First-principles data

RPBE//rev-vdW-DF2 run on splitting of CH3CH* into CH3* and CH* on the Mo5Si3(110) surface with silicon as the outermost layer finished: transition-state energy relative to the adsorbed reactant = 1.92 eV
optB88-vdW//rev-vdW-DF2 run on decomposition of CH2NH* into CH2* + NH* on the Si-terminated (021) facet of TiSi2 in the C49 structure (cell axes a < c < b) (remark: the same calculation in rev-vdW-DF2 missed its lab check; the surface itself rearranges) finished: transition-state energy relative to the adsorbed reactant = 0.80 eV
r²SCAN+rVV10//rev-vdW-DF2 run on CH3N(CH3)NH* decomposition to N(CH3)2* and NH* over the N-terminated (10-11) facet of epsilon-TaN (remark: the same calculation in rev-vdW-DF2 missed its lab check) finished: transition-state energy relative to the adsorbed reactant = 0.37 eV
optB88-vdW//rev-vdW-DF2 run on the reaction ring-C6* → chain-C6* on Si-terminated TaSi2(10-12), chain-C6: a chain of bare carbon atoms, ring-C6: a ring of bare carbon atoms (remark: the same calculation in rev-vdW-DF2 missed its lab check; the surface itself rearranges) finished: transition-state energy relative to the adsorbed reactant = 0.65 eV
RPBE//rev-vdW-DF2 run on surface reaction cyclo[C(C(CH2)2)CH(O)CHC(CH2)CHCH](a) → cyclo[C(C(CH2)2)CH(O)CHC(CH)CHCH](a) + H(a) on the Ru(0001) facet finished: transition-state energy relative to the adsorbed reactant = 1.11 eV
r²SCAN+rVV10//rev-vdW-DF2 run on elementary step CH2NH* + * → CH2N* + H* on W(110) (remark: the same calculation in rev-vdW-DF2 missed its lab check) finished: transition-state energy relative to the adsorbed reactant = 1.13 eV, ETS relative to the gas-phase reactant = -2.05 eV
RPBE//rev-vdW-DF2 run on reaction Al(C2H5)(Cp)* → Al(C2H5)* + (Cp)* on Al-terminated Al3Ta(110) (remark: the saddle has no imaginary mode on a rigid slab) finished: transition-state energy relative to the adsorbed reactant = 0.15 eV
optB88-vdW//rev-vdW-DF2 run on reaction Ni(tmeda)Cl2* → Ni(CH3N(CH2)CH2CH2N(CH3)CH3)Cl2* + H* on Al/Ni-terminated NiAl(110) precovered with 12.2 Al per nm², 1.64 nm² cell, tmeda: tetramethylethylenediamine (remark: the same calculation in rev-vdW-DF2 missed its lab check on clean surfaces' barriers; an adsorbed state may be short-lived; it may split as it lands; only an estimate, as no saddle converged) finished: transition-state energy relative to the adsorbed reactant = 0.80 eV
RPBE//rev-vdW-DF2 run on SiFCH3* → CH3* + SiF* step on the Si-terminated PtSi(011) surface, indexed with b < a < c finished: transition-state energy relative to the adsorbed reactant = 1.31 eV
RPBE//rev-vdW-DF2 run on dissociation of adsorbed HCOOH into adsorbed COOH and H on CO-precovered Rh(111) (6.0 CO per nm²), 1.01 nm² surface supercell finished: transition-state energy relative to the adsorbed reactant = 0.77 eV, reverse Ea relative to isolated adsorbed products = 0.93 eV
optB88-vdW//rev-vdW-DF2 run on reaction Ti(N(CH3)2)(Cp)* → Ti(Cp)* + N(CH3)2* on Si-terminated TiSi(210) (axes b < c < a) (remark: the same calculation in rev-vdW-DF2 missed its lab check) finished: transition-state energy relative to the adsorbed reactant = 1.06 eV
RPBE//rev-vdW-DF2 run on splitting of Al(CH3)Cl* into AlCl* and CH3* on the Al3Ti(110) surface with aluminum as the outermost layer finished: transition-state energy relative to the adsorbed reactant = 0.45 eV
rev-vdW-DF2 run on breakdown of H2 already adsorbed on mixed nitrogen/titanium-terminated TiN(100) into 2 adsorbed hydrogen atoms (remark: this method missed its lab check) finished: transition-state energy relative to the adsorbed reactant = 0.89 eV, ETS relative to the gas-phase reactant = 0.77 eV
optB88-vdW//rev-vdW-DF2 run on the reaction NH2NH* → NH2N* + H* on Mo/N-terminated β-Mo2N(001) (remark: the same calculation in rev-vdW-DF2 missed its lab check) finished: transition-state energy relative to the adsorbed reactant = 1.30 eV
RPBE//rev-vdW-DF2 run on splitting of chemisorbed Si2Cl6 into adsorbed SiCl2SiCl3 and a chlorine adatom on Si-terminated NbSi2(10-12) (remark: the reactant is unbound in this method, so this means little) finished: transition-state energy relative to the adsorbed reactant = 0.71 eV
rev-vdW-DF2 run on the reaction CH2CC* → CHCC* + H* on Al/Sc-terminated Al3Sc(111) (remark: this method missed its lab check) finished: transition-state energy relative to the adsorbed reactant = 0.48 eV